Simulation summary

Within r2SCAN+rVV10, Ag1 Cl8 Hg2 Tl1 (P$\bar{1}$) is found to have a mean Bader charge (Tl) of 1.38 e, a mean Bader charge (Ag) of 0.65 e, a mean Bader charge (Hg) of 0.93 e and a mean Bader charge (Cl) of -0.49 e.
Within r2SCAN+rVV10, As1 Bi3 Te3 (P2$_{1}$/m) is found to have a mean Bader charge (Bi) of 0.74 e, a mean Bader charge (As) of -0.70 e and a mean Bader charge (Te) of -0.51 e.
C1 Ga2 Zr6 (P2$_{1}$/c) was studied in r2SCAN, where its mean Bader charge (Zr) equals 1.05 e, its mean Bader charge (Ga) equals -2.03 e and its mean Bader charge (C) equals -2.24 e.
Within r2SCAN+U, Ba1 O18 W6 (C2/m) is found to have a mean Bader charge (Ba) of 1.68 e, a mean Bader charge (W) of 3.17 e and a mean Bader charge (O) of -1.15 e.